First-principles data

formula & space group & case & functional & result & experiment \\
\hline
chalcopyrite ZnGeAs$_2$ & I$\bar{4}$2d, #122 & pressure: 0.5 GPa & DFT-PBEsol & lattice parameter a 5.647 Å; c 11.17 Å; ρ 5.366 g cm⁻³; avg. NN distance r$_{NN}$ 2.434 Å; mean bond length between the Zn site and its 4 nearest neighbours 2.432 Å & ZnGeAs2 (I-42d) at ambient pressure: density = 5.26 g/cm³ (298 K, pycnometry); ZnGeAs2 (chalcopyrite, I-42d) at ambient pressure: a = 5.672, c = 11.153 Å (298 K) \\
NiPd$_4$In & Cmmm, #65 & pressure: 6 GPa & DFT-r2SCAN & lattice parameter a 3.959 Å; length of lattice vector b 11.11 Å; c 3.953 Å; ρ 11.45 g cm⁻³; avg. NN distance r$_{NN}$ 2.678 Å; min. Pd–1NN distance 2.677 Å & - \\